{"compound": "gaseous Rh(Me-amd)(CO)2", "system": "Me-amd: N,N'-dimethylacetamidinate", "method": "PBE0-D3(BJ)", "center-to-ligand Rh-N distance [angstrom]": 2.067, "center-to-ligand Rh-C distance [angstrom]": 1.846, "IAO charge on the central Rh [e]": 0.45, "Bader atomic charge at the Rh centre [e]": 0.65}
{"compound": "dissociation of Al(N(CH₃)₂)(CH₃O)* into Al(CH₃O)* and N(CH₃)₂* on Al-terminated Al₃Ta(110)", "method": "optB88-vdW//rev-vdW-DF2", "remark": "the same calculation in rev-vdW-DF2 missed its lab check", "activation energy (Ea) relative to the adsorbed reactant state [eV]": 1.02}
{"compound": "pristine W(110)", "system": "reaction Mo(CO)6 → Mo(CO)5* + CO* at a full inhibitor layer of butyltrihydroxysilane (bound by Si(nBu)(OH)3 → SiC4H11O3* + ½ H2; 5.4 per nm²), less one molecule per cell,, slab cell with a surface area of 1.48 nm²", "method": "rev-vdW-DF2//r2SCAN+rVV10", "remark": "not checked against measurements; from a constrained structure, not a true saddle; the inhibitors move aside, over an unknown barrier; the reference layer relaxed to a lower form", "saddle-point energy relative to the isolated reactants [eV]": 1.76, "transition-state energy relative to the adsorbed state [eV]": 2.23, "ΔETS, inhibited minus uninhibited surface, each at its best site [eV]": 6.60}
{"compound": "hexagonal Ru", "space_group": "P6₃/mmc", "system": "Al diffusion by exchange with a vacancy, substituting for Ru, as a complex with a vacant Ru site", "method": "r2SCAN meta-GGA", "QTAIM (Bader) net atomic charge of Al at the saddle point [e]": 2.05, "magnetic moment of Al at the transition state [Bohr magnetons]": 0.0, "saddle-point relaxation volume [Å³]": -1.8, "minimum Al-Ru distance at the transition state [angstrom]": 2.46}
{"compound": "gaseous CoOF2", "system": "name: difluorooxocobalt", "method": "ωB97M-V without VV10//ωB97X-D3(BJ)", "molecular dipole moment [D]": 0.49}
{"compound": "alpha-GeTe", "space_group": "R3m", "system": "C on Te's site, in the growth that favours it most, with chemical potentials relative to the elements of 0 eV for C and -0.08 eV for Te", "method": "r2SCAN+rVV10 with HSE06 band edges + a hydrogenic model with r2SCAN's band mass", "remark": "not checked against measurements", "defect formation energy of the 0 charge state for EF at the valence band edge [eV]": 3.62, "defect formation energy of the -1 charge state for EF at the valence band edge [eV]": 3.62}
{"compound": "vacant O site near the boundary between non-crystalline ZrO₂ and non-crystalline Al₂O₃", "system": "site in the amorphous Al₂O₃ film, 0.3 Å off interface 2, bonds to 1 aluminum and 2 zirconium", "method": "HISS", "remark": "one site in one model; shallow levels aren't counted; the defect moves or rebonds away from this site; a lower structure may be missing", "energetically favored charge state with the Fermi level at the top of the valence band of amorphous ZrO₂ [e]": 2, "equilibrium defect charge in the n-type limit, EF = EC of amorphous ZrO₂ [e]": 0.00}
{"compound": "alpha-quartz SiO₂", "system": "Ag interstitial (Agᵢ), overall spin moment 1 μB when the defect charge is 0, 0 μB when it is -1, metastable arrangement when it is -1", "method": "HSE06 hybrid DFT", "remark": "one charge is never the lowest (negative U); such barriers missed their lab check, and real ones can be far lower", "classical electron-capture energy barrier from the crossing of the configuration-coordinate curves, initial charge 0 [eV]": 0.06, "nonradiative electron capture barrier in the Marcus approximation, charge state 0 before capture [eV]": 0.06}
{"compound": "amorphous oxide with a metal composition of In:Ga:Zn = 5:1:3", "system": "O atom (bonded to 1 In and 3 Zn at 2.01 to 2.14 Å), non-defective cell, melt-quench realization 2", "method": "r2SCAN meta-GGA", "remark": "such values missed their lab check; a learned potential made the glass", "nuclear quadrupole coupling constant C_Q of ¹⁷O [MHz]": 2.56, "quadrupole asymmetry parameter η": 0.40}
{"compound": "amorphous Ga-Zn oxide (Ga:Zn = 1:2)", "system": "Zn atom (with a share of the trapped electrons; neighbours O at 1.97, 2.02 and 2.18 Å; nearest metal Zn at 2.45 Å; 1.6 Å from the defect) at an O vacancy holding one H (charge -1; as H on metal; the missing O was bonded to 1 Ga and 3 Zn; nearest metals Zn at 1.5 Å, Zn at 1.6 Å, Zn at 1.8 Å, Zn at 2.0 Å and Zn at 3.3 Å)", "method": "HSE06 ΔSCF on r2SCAN geometries", "remark": "not checked against measurements; a learned potential made the glass; metals trap two of the electrons, and in HSE06 such forms are almost never as stable as charge +1; without the cell's charged background, about 0.2 eV higher per unit of positive charge", "ΔBE(Zn 2p) relative to the Zn mean in the defect-free film [eV]": 0.18}
{"compound": "amorphous oxide with a metal composition of In:Ga:Zn = 2:1:1", "system": "O atom (bonded to 2 In, 1 Ga and 1 Zn; 3.58 Å from the defect) at interstitial H (charge +1; as a hydroxyl; nearest metals In at 2.6 Å, In at 2.8 Å, In at 2.8 Å, In at 3.0 Å and Ga at 3.1 Å)", "method": "r2SCAN meta-GGA", "remark": "not checked against measurements; a learned potential made the glass; without the cell's charged background, about 0.2 eV higher per unit of positive charge; with the core hole its sign may differ", "initial-state chemical shift of the O 1s binding energy from its mean in the defect-free film [eV]": 0.41, "O 1s BE shift (initial state only, same atom, defective minus pristine) [eV]": 0.15}
{"compound": "bare RuAl(110)", "system": "surface Ru atom (bonded to 6 Al and 4 Ru, and to Br of the adsorbate; 0.1 Å above the adsorbate-free surface's top heavy atom; one of 5 alike) beside reacted TiBr4 (split into Br3Ti (on Al and Ru) and Br (on Ru)), coverage 1.00 per nm²", "method": "PBEsol ΔSCF on r2SCAN+rVV10 geometries", "remark": "its lab check passed, but had no case like this; its calibration, in a metal, may not carry over; other products may be lower", "Ru 3d5/2 core-level binding energy relative to EF (calibrated against one experimental peak) [eV]": 278.73}